DFT results

| crystal | space group | system | method | remark | result |
|---|---|---|---|---|---|
| Mg$_{2}$Cu | Fddd | lattice parameters ordered a < b < c | PBEsol + Boltzmann transport | the same calculation in r2SCAN missed its lab check | phonon-limited electrical resistivity along a at 295 K 4.87 μΩ-cm; electron-phonon resistivity at 295 K along [010] 6.00 μΩ-cm; phonon-limited electrical resistivity along c at 295 K 6.74 μΩ-cm; average electrical resistivity over crystal directions at 295 K, phonon scattering only 5.76 μΩ-cm |
| CaCu5-type LaCu$_{5}$ | - | - | RPBE + Boltzmann transport | the same calculation in r2SCAN missed its lab check | phonon-limited electrical resistivity along a at 295 K 34.8 μΩ-cm; phonon-limited electrical resistivity along c at 295 K 14.1 μΩ-cm; average electrical resistivity over crystal directions at 295 K, phonon scattering only 23.4 μΩ-cm |
| SrPtSb | P-6m2 | - | r2SCAN + Boltzmann transport with electron-phonon scattering | this method missed its lab check; without dispersion, so weakly bound layers or chains may lie too far apart | phonon-limited electrical resistivity along a at 295 K 18.3 μΩ-cm; phonon-limited electrical resistivity along c at 295 K 109 μΩ-cm; phonon-limited electrical resistivity at 295 K from the direction-averaged conductivity 25.4 μΩ-cm; phonon-limited electron mean free path at 295 K, calculated as ρλ divided by the phonon-limited resistivity 5.78 nm |
| NbS | P-6m2 | - | RPBE + Boltzmann transport | the same calculation in r2SCAN missed its lab check | phonon-limited electrical resistivity along a at 295 K 25.2 μΩ-cm; phonon-limited electrical resistivity along c at 295 K 14.1 μΩ-cm; average electrical resistivity over crystal directions at 295 K, phonon scattering only 19.9 μΩ-cm |
| rock salt SnAs | - | - | r2SCAN + SOC + Boltzmann transport | the same calculation in r2SCAN missed its lab check; the phonons aren't converged | phonon-limited electrical resistivity at 295 K 9.76 μΩ-cm; phonon-limited electrical resistivity at 373 K 12.5 μΩ-cm; phonon-limited electrical resistivity at 673 K 22.6 μΩ-cm |
| Heusler LuPd$_{2}$In | Fm-3m | - | r2SCAN + Boltzmann transport with electron-phonon scattering | this method missed its lab check | phonon-limited electrical resistivity at 295 K 15.1 μΩ-cm; phonon-limited electron mean free path at 295 K, calculated as ρλ divided by the phonon-limited resistivity 6.68 nm |
| Al$_{5}$W | P6$_{3}$22 | - | RPBE + Boltzmann transport | the same calculation in r2SCAN missed its lab check | phonon-limited electrical resistivity along a at 295 K 10.8 μΩ-cm; phonon-limited electrical resistivity along c at 295 K 16.7 μΩ-cm; average electrical resistivity over crystal directions at 295 K, phonon scattering only 12.2 μΩ-cm |
| δ-AuSn | P63/mmc | - | RPBE + Boltzmann transport | the same calculation in r2SCAN missed its lab check | phonon-limited electrical resistivity along a at 295 K 11.9 μΩ-cm; phonon-limited electrical resistivity along c at 295 K 17.1 μΩ-cm; average electrical resistivity over crystal directions at 295 K, phonon scattering only 13.3 μΩ-cm |
| LuRu | Pm-3m | - | r2SCAN + Boltzmann transport with electron-phonon scattering | this method missed its lab check | phonon-limited electrical resistivity at 295 K 6.95 μΩ-cm; phonon-limited electron mean free path at 295 K, calculated as ρλ divided by the phonon-limited resistivity 10.1 nm |
| LuNi4B | P6/mmm | - | r2SCAN + Boltzmann transport | this method missed its lab check | phonon-limited electrical resistivity along a at 295 K 26.2 μΩ-cm; phonon-limited electrical resistivity along c at 295 K 10.1 μΩ-cm; average electrical resistivity over crystal directions at 295 K, phonon scattering only 17.1 μΩ-cm |
| delta′-Ti2N | I41/amd | - | r2SCAN + Boltzmann transport with electron-phonon scattering | this method missed its lab check | phonon-limited electrical resistivity along a at 295 K 34.8 μΩ-cm; phonon-limited electrical resistivity along c at 295 K 44.8 μΩ-cm; phonon-limited electrical resistivity at 295 K from the direction-averaged conductivity 37.6 μΩ-cm; phonon-limited electron mean free path at 295 K, calculated as ρλ divided by the phonon-limited resistivity 4.82 nm |
| B2 MgAg | Pm-3m | - | r2SCAN + SOC + Boltzmann transport | the same calculation in r2SCAN missed its lab check | phonon-limited electrical resistivity at 295 K 3.73 μΩ-cm; phonon-limited electrical resistivity at 373 K 4.78 μΩ-cm; phonon-limited electrical resistivity at 673 K 8.77 μΩ-cm |
| Hf2NiP | P21/m | axes b < a < c | r2SCAN + Boltzmann transport with electron-phonon scattering | this method missed its lab check | phonon-limited electrical resistivity at 295 K from the direction-averaged conductivity 37.7 μΩ-cm; phonon-limited electron mean free path at 295 K, calculated as ρλ divided by the phonon-limited resistivity 4.67 nm |
| delafossite CoPdO$_{2}$ | R-3m | - | RPBE + Boltzmann transport with electron-phonon scattering | the same calculation in r2SCAN missed its lab check | phonon-limited electrical resistivity along a at 295 K 4.77 μΩ-cm; phonon-limited electrical resistivity along c at 295 K 301 μΩ-cm; phonon-limited electrical resistivity at 295 K from the direction-averaged conductivity 7.10 μΩ-cm; phonon-limited electron mean free path at 295 K, calculated as ρλ divided by the phonon-limited resistivity 28.4 nm |
| ZrTi$_{2}$O | Cmmm | cell edges c, a, b in order of increasing length | RPBE + Boltzmann transport with electron-phonon scattering | the same calculation in r2SCAN missed its lab check | phonon-limited electrical resistivity along a at 295 K 25.9 μΩ-cm; electron-phonon resistivity at 295 K along [010] 35.8 μΩ-cm; phonon-limited electrical resistivity along c at 295 K 43.4 μΩ-cm; phonon-limited electrical resistivity at 295 K from the direction-averaged conductivity 33.5 μΩ-cm; phonon-limited electron mean free path at 295 K, calculated as ρλ divided by the phonon-limited resistivity 4.45 nm |
| full-Heusler LuPd$_{2}$Sn | - | - | RPBE + Boltzmann transport with electron-phonon scattering | the same calculation in r2SCAN missed its lab check | phonon-limited electrical resistivity at 295 K 39.7 μΩ-cm; phonon-limited electron mean free path at 295 K, calculated as ρλ divided by the phonon-limited resistivity 3.48 nm |
| Sc$_{3}$MgRu$_{2}$ | P4/mmm | - | r2SCAN + SOC + Boltzmann transport | the same calculation in r2SCAN missed its lab check | phonon-limited electrical resistivity along a at 295 K 13.1 μΩ-cm; phonon-limited electrical resistivity along c at 295 K 10.8 μΩ-cm; average electrical resistivity over crystal directions at 295 K, phonon scattering only 12.2 μΩ-cm |
| NaCl-type ZrAs | - | - | r2SCAN + Boltzmann transport with electron-phonon scattering | this method missed its lab check; the lattice has imaginary phonons at 295 K in one or more functionals; the phonons aren't converged | phonon-limited electrical resistivity at 295 K 47.7 μΩ-cm; phonon-limited electron mean free path at 295 K, calculated as ρλ divided by the phonon-limited resistivity 2.15 nm |
| bcc Mg | - | - | r2SCAN + Boltzmann transport with electron-phonon scattering | the lattice has imaginary phonons at 295 K in one or more functionals; the phonons aren't converged | phonon-limited electrical resistivity at 295 K 6.10 μΩ-cm; phonon-limited electron mean free path at 295 K, calculated as ρλ divided by the phonon-limited resistivity 14.9 nm |
| Hf$_{2}$PbC MAX phase | - | - | r2SCAN + Boltzmann transport | this method missed its lab check | phonon-limited electrical resistivity along a at 295 K 12.4 μΩ-cm; phonon-limited electrical resistivity along c at 295 K 51.4 μΩ-cm; average electrical resistivity over crystal directions at 295 K, phonon scattering only 16.6 μΩ-cm |
| ZrGa$_{2}$ | Cmmm | a < c < b | r2SCAN + Boltzmann transport with electron-phonon scattering | this method missed its lab check | phonon-limited electrical resistivity along a at 295 K 16.9 μΩ-cm; electron-phonon resistivity at 295 K along [010] 18.8 μΩ-cm; phonon-limited electrical resistivity along c at 295 K 29.5 μΩ-cm; phonon-limited electrical resistivity at 295 K from the direction-averaged conductivity 20.5 μΩ-cm; phonon-limited electron mean free path at 295 K, calculated as ρλ divided by the phonon-limited resistivity 8.93 nm |
| fcc Pb | - | - | RPBE + Boltzmann transport with electron-phonon scattering | - | phonon-limited electrical resistivity at 295 K 15.8 μΩ-cm; phonon-limited electron mean free path at 295 K, calculated as ρλ divided by the phonon-limited resistivity 5.54 nm |
| HfCo$_{2}$Si$_{2}$ | I4/mmm | - | r2SCAN + Boltzmann transport with electron-phonon scattering | this method missed its lab check | phonon-limited electrical resistivity along a at 295 K 17.9 μΩ-cm; phonon-limited electrical resistivity along c at 295 K 7.39 μΩ-cm; phonon-limited electrical resistivity at 295 K from the direction-averaged conductivity 12.2 μΩ-cm; phonon-limited electron mean free path at 295 K, calculated as ρλ divided by the phonon-limited resistivity 10.1 nm |
| L12 Pt3In | Pm-3m | - | r2SCAN + Boltzmann transport with electron-phonon scattering | this method missed its lab check | phonon-limited electrical resistivity at 295 K 21.4 μΩ-cm; phonon-limited electron mean free path at 295 K, calculated as ρλ divided by the phonon-limited resistivity 4.54 nm |
| NbIr$_{3}$ | Pm-3m | - | PBEsol + Boltzmann transport with electron-phonon scattering | the same calculation in r2SCAN missed its lab check | phonon-limited electrical resistivity at 295 K 7.54 μΩ-cm; phonon-limited electron mean free path at 295 K, calculated as ρλ divided by the phonon-limited resistivity 15.8 nm |
| Li$_{2}$PdGa | F-43m | - | PBEsol + Boltzmann transport with electron-phonon scattering | the same calculation in r2SCAN missed its lab check | phonon-limited electrical resistivity at 295 K 8.27 μΩ-cm; phonon-limited electron mean free path at 295 K, calculated as ρλ divided by the phonon-limited resistivity 9.88 nm |
| Cu3Au-type ZrIr$_{3}$ | - | - | RPBE + Boltzmann transport | the same calculation in r2SCAN missed its lab check | phonon-limited electrical resistivity at 295 K 11.0 μΩ-cm; phonon-limited electrical resistivity at 373 K 14.0 μΩ-cm; phonon-limited electrical resistivity at 673 K 25.5 μΩ-cm |
| LaPt | Cmcm | a < c < b | r2SCAN + Boltzmann transport with electron-phonon scattering | this method missed its lab check | phonon-limited electrical resistivity along a at 295 K 19.5 μΩ-cm; electron-phonon resistivity at 295 K along [010] 25.4 μΩ-cm; phonon-limited electrical resistivity along c at 295 K 14.0 μΩ-cm; phonon-limited electrical resistivity at 295 K from the direction-averaged conductivity 18.5 μΩ-cm; phonon-limited electron mean free path at 295 K, calculated as ρλ divided by the phonon-limited resistivity 5.97 nm |
| CuAu3 | Pm-3m | - | r2SCAN + Boltzmann transport with electron-phonon scattering | this method missed its lab check | phonon-limited electrical resistivity at 295 K 4.93 μΩ-cm; phonon-limited electron mean free path at 295 K, calculated as ρλ divided by the phonon-limited resistivity 20.7 nm |
| β-LiAl | Fd-3m | - | r2SCAN + Boltzmann transport | this method missed its lab check | phonon-limited electrical resistivity at 295 K 38.4 μΩ-cm; phonon-limited electrical resistivity at 373 K 47.5 μΩ-cm; phonon-limited electrical resistivity at 673 K 69.5 μΩ-cm |
| Heusler Pd$_{2}$ScAl | - | - | r2SCAN + SOC + Boltzmann transport | the same calculation in r2SCAN missed its lab check; the phonons aren't converged; the lattice has imaginary phonons at 295 K in one or more functionals | phonon-limited electrical resistivity at 295 K 21.6 μΩ-cm; phonon-limited electrical resistivity at 373 K 27.2 μΩ-cm; phonon-limited electrical resistivity at 673 K 47.5 μΩ-cm |
| Ni3Si | Pm-3m | - | RPBE + Boltzmann transport with electron-phonon scattering | the same calculation in r2SCAN missed its lab check | phonon-limited electrical resistivity at 295 K 43.3 μΩ-cm; phonon-limited electron mean free path at 295 K, calculated as ρλ divided by the phonon-limited resistivity 6.32 nm |